First-principles data

Crystal & Case & Theory & Remark & Result \\
\hline
clean Ni-terminated NiSi(101) surface (MnP-type structure) & (Si) subsurface layer 0.21 Å below the top layer as cut, p(1×1) cell & LAK + Boltzmann transport & the same calculation in r2SCAN missed its lab check on pure metals & drift-momentum loss fraction 1 − p on electron scattering (specular = 0) 0.493; current-direction-averaged slope of film resistivity versus inverse thickness per surface, thick-film limit 13.27 μΩ cm nm; (ρ_film − ρ_0)·t/2 for a thick film with two identical surfaces, j ∥ [010] 10.78 μΩ cm nm; (ρ_film − ρ_0)·t/2 for a thick film with two identical surfaces, j ∥ [10-1] 15.75 μΩ cm nm; surface diffuseness 1 − p of the unrelaxed structure (0 = fully specular) 0.527; excess resistivity × film thickness per surface, thick-film limit, assuming completely diffuse surface scattering 26.93 μΩ cm nm \\
(111)-oriented FCC copper surface with roughness from 0.5 ML of random on-lattice Cu adatoms & 2-sample average, 89 Å² lateral cell & r2SCAN + Boltzmann transport & this method missed its lab check & drift-momentum loss fraction 1 − p on electron scattering (specular = 0) 0.564; surface-scattering contribution to the resistivity–thickness product per surface, thick-film limit 6.57 μΩ cm nm \\
CsCl-type IrAl(110) with one surface Ir vacancy per cell & cell cross-section parallel to the surface: 101 Å² & r2SCAN + Boltzmann transport & this method missed its lab check on pure metals; a wider cell would probably scatter more & drift-momentum loss fraction 1 − p on electron scattering (specular = 0) 0.419; current-direction-averaged slope of film resistivity versus inverse thickness per surface, thick-film limit 18.22 μΩ cm nm; (ρ_film − ρ_0)·t/2 for a thick film with two identical surfaces, j ∥ [001] 12.94 μΩ cm nm; (ρ_film − ρ_0)·t/2 for a thick film with two identical surfaces, j ∥ [1-10] 23.32 μΩ cm nm; non-specular (diffuse) scattering cross section per defect 17.3 Å²; increase in ρt over the clean surface, normalized to 1 defect per nm² 7.54 μΩ cm nm \\
MnP-type PdSi(010) with one adsorbed F atom per cell & 137 Å² surface cell & PBEsol + Boltzmann transport & the same calculation in r2SCAN missed its lab check on pure metals & drift-momentum loss fraction 1 − p on electron scattering (specular = 0) 0.609; current-direction-averaged slope of film resistivity versus inverse thickness per surface, thick-film limit 14.25 μΩ cm nm; (ρ_film − ρ_0)·t/2 for a thick film with two identical surfaces, j ∥ [100] 11.26 μΩ cm nm; (ρ_film − ρ_0)·t/2 for a thick film with two identical surfaces, j ∥ [001] 17.22 μΩ cm nm; non-specular (diffuse) scattering cross section per defect 23.5 Å²; increase in ρt over the clean surface, normalized to 1 defect per nm² 5.50 μΩ cm nm \\
fcc Rh(100) surface with one N adatom per surface cell & cell cross-section parallel to the surface: 116 Å² & r2SCAN + Boltzmann transport & this method missed its lab check & drift-momentum loss fraction 1 − p on electron scattering (specular = 0) 0.563; surface-scattering contribution to the resistivity–thickness product per surface, thick-film limit 3.75 μΩ cm nm; non-specular (diffuse) scattering cross section per defect 17.8 Å²; increase in ρt over the clean surface, normalized to 1 defect per nm² 1.18 μΩ cm nm \\
Si-terminated (111) face of cubic fluorite-type CoSi2 with an isolated S adatom in each surface cell & terminated with the top layer 0.77 Å above the next ((Co)) layer, surface cell area 147 Å² & r2SCAN + Boltzmann transport & this method missed its lab check on pure metals & drift-momentum loss fraction 1 − p on electron scattering (specular = 0) 0.571; surface-scattering contribution to the resistivity–thickness product per surface, thick-film limit 10.78 μΩ cm nm; non-specular (diffuse) scattering cross section per defect 37.8 Å²; increase in ρt over the clean surface, normalized to 1 defect per nm² 7.14 μΩ cm nm \\
Al-terminated C2/m CuAl(001) with 8.2 O atoms per nm², deposited at random and annealed & mean of 2 samples, cut with its top layer 0.22 Å above the next (Al) layer, termination variant 1, 146 Å² surface cell, cell with β = 125° & PBEsol + Boltzmann transport & the same calculation in r2SCAN missed its lab check on pure metals; the bare face reconstructs in this cell & drift-momentum loss fraction 1 − p on electron scattering (specular = 0) 0.818; current-direction-averaged slope of film resistivity versus inverse thickness per surface, thick-film limit 18.97 μΩ cm nm; (ρ_film − ρ_0)·t/2 for a thick film with two identical surfaces, j ∥ [010] 15.17 μΩ cm nm; (ρ_film − ρ_0)·t/2 for a thick film with two identical surfaces, j ∥ [100] 22.77 μΩ cm nm \\
clean Si-terminated YSi(110) surface (CrB-type structure) & (Si) subsurface layer 0.60 Å below the top layer as cut, p(1×1) cell & PBEsol + Boltzmann transport & the same calculation in r2SCAN missed its lab check on pure metals & drift-momentum loss fraction 1 − p on electron scattering (specular = 0) 0.587; current-direction-averaged slope of film resistivity versus inverse thickness per surface, thick-film limit 17.03 μΩ cm nm; (ρ_film − ρ_0)·t/2 for a thick film with two identical surfaces, j ∥ [001] 1.61 μΩ cm nm; (ρ_film − ρ_0)·t/2 for a thick film with two identical surfaces, j ∥ [1-10] 32.53 μΩ cm nm; surface diffuseness 1 − p of the unrelaxed structure (0 = fully specular) 0.586; excess resistivity × film thickness per surface, thick-film limit, assuming completely diffuse surface scattering 28.99 μΩ cm nm \\
hcp Ru(11-20) with 16.3 O atoms per nm², deposited at random and annealed & mean of 2 samples, 80 Å² surface cell & r2SCAN + Boltzmann transport & this method missed its lab check & drift-momentum loss fraction 1 − p on electron scattering (specular = 0) 0.787; current-direction-averaged slope of film resistivity versus inverse thickness per surface, thick-film limit 6.06 μΩ cm nm; (ρ_film − ρ_0)·t/2 for a thick film with two identical surfaces, j ∥ [0001] 3.54 μΩ cm nm; (ρ_film − ρ_0)·t/2 for a thick film with two identical surfaces, j ∥ [1-100] 8.59 μΩ cm nm \\
ScAl(110) surface, CsCl prototype, beneath a thin TiN film quenched from the melt & 44 atoms/nm² layer, averaged over 2 samples, 128 Å² surface cell & LAK + Boltzmann transport & the same calculation in r2SCAN missed its lab check on pure metals; a learned potential made the layer; the bare face reconstructs in this cell; so thin a layer can crystallize, which makes the result depend on the cell & drift-momentum loss fraction 1 − p on electron scattering (specular = 0) 0.463; current-direction-averaged slope of film resistivity versus inverse thickness per surface, thick-film limit 17.82 μΩ cm nm; (ρ_film − ρ_0)·t/2 for a thick film with two identical surfaces, j ∥ [001] 17.71 μΩ cm nm; (ρ_film − ρ_0)·t/2 for a thick film with two identical surfaces, j ∥ [1-10] 17.92 μΩ cm nm \\
Si-terminated C54 TiSi2(010) with 8.0 O atoms per nm², deposited at random and annealed & mean of 2 samples, cut with its top layer 0.72 Å above the next (Ti) layer, 163 Å² surface cell, with a the shortest axis and c the longest & LAK + Boltzmann transport & the same calculation in r2SCAN missed its lab check on pure metals; the bare face reconstructs in this cell & drift-momentum loss fraction 1 − p on electron scattering (specular = 0) 0.780; current-direction-averaged slope of film resistivity versus inverse thickness per surface, thick-film limit 15.10 μΩ cm nm; (ρ_film − ρ_0)·t/2 for a thick film with two identical surfaces, j ∥ [100] 14.24 μΩ cm nm; (ρ_film − ρ_0)·t/2 for a thick film with two identical surfaces, j ∥ [001] 16.00 μΩ cm nm \\
fcc Al(111) under a thin melt-quenched SiO2 layer deposited with about 4 extra O atoms per nm² & 42 atoms/nm² layer, averaged over 2 samples, 111 Å² surface cell & r2SCAN + Boltzmann transport & this method missed its lab check; a learned potential made the layer & drift-momentum loss fraction 1 − p on electron scattering (specular = 0) 0.880; surface-scattering contribution to the resistivity–thickness product per surface, thick-film limit 8.33 μΩ cm nm \\
Ta adatom on bcc Mo(100), one per surface cell & cell cross-section parallel to the surface: 159 Å² & r2SCAN + Boltzmann transport & this method missed its lab check; the bare face reconstructs in this cell & drift-momentum loss fraction 1 − p on electron scattering (specular = 0) 0.714; surface-scattering contribution to the resistivity–thickness product per surface, thick-film limit 9.13 μΩ cm nm; non-specular (diffuse) scattering cross section per defect 12.7 Å²; increase in ρt over the clean surface, normalized to 1 defect per nm² 1.62 μΩ cm nm \\
CsCl-type NiAl(110) under a thin melt-quenched SiO2 layer deposited with about 4 extra O atoms per nm² & 43 atoms/nm² layer, averaged over 2 samples, 93 Å² surface cell & LAK + Boltzmann transport & the same calculation in r2SCAN missed its lab check on pure metals; a learned potential made the layer & drift-momentum loss fraction 1 − p on electron scattering (specular = 0) 0.802; current-direction-averaged slope of film resistivity versus inverse thickness per surface, thick-film limit 11.16 μΩ cm nm; (ρ_film − ρ_0)·t/2 for a thick film with two identical surfaces, j ∥ [001] 8.31 μΩ cm nm; (ρ_film − ρ_0)·t/2 for a thick film with two identical surfaces, j ∥ [1-10] 14.02 μΩ cm nm \\
RuAl(110) surface, CsCl prototype, beneath a thin Si3N4 film quenched from the melt & 49 atoms/nm² layer, averaged over 2 samples, 101 Å² surface cell & LAK + Boltzmann transport & the same calculation in r2SCAN missed its lab check on pure metals; a learned potential made the layer & drift-momentum loss fraction 1 − p on electron scattering (specular = 0) 0.771; current-direction-averaged slope of film resistivity versus inverse thickness per surface, thick-film limit 8.44 μΩ cm nm; (ρ_film − ρ_0)·t/2 for a thick film with two identical surfaces, j ∥ [001] 4.51 μΩ cm nm; (ρ_film − ρ_0)·t/2 for a thick film with two identical surfaces, j ∥ [1-10] 12.38 μΩ cm nm \\
D513 Cu2Al3(11-20) with 16.2 O atoms per nm², deposited at random and annealed & mean of 2 samples, 142 Å² surface cell & PBEsol + Boltzmann transport & the same calculation in r2SCAN missed its lab check on pure metals; a wider cell would probably scatter more & drift-momentum loss fraction 1 − p on electron scattering (specular = 0) 0.768; current-direction-averaged slope of film resistivity versus inverse thickness per surface, thick-film limit 20.68 μΩ cm nm; (ρ_film − ρ_0)·t/2 for a thick film with two identical surfaces, j ∥ [0001] 25.48 μΩ cm nm; (ρ_film − ρ_0)·t/2 for a thick film with two identical surfaces, j ∥ [1-100] 15.83 μΩ cm nm \\